Calculations on fluorite-type cobalt disilicide in Fm-3m, no. 225 (-1% uniaxial strain along [111]) with PBEsol yield a DOS near EF (about ±0.2 eV) of 0.341 states/eV per atom, a ⟨vF⟩ of 7.494 10⁵ m/s, an intraband plasma frequency ωp (isotropic average) of 6.445 eV, an in-plane Drude plasma frequency of 6.418 eV, an intraband plasma energy for polarisation parallel to the c axis of 6.500 eV and a ρ0λ averaged over transport directions of 9.313 10⁻¹⁶ Ω m². Experimentally, unstrained CoSi2 (Fm-3m) has a plasma energy of 5.8 eV (optical).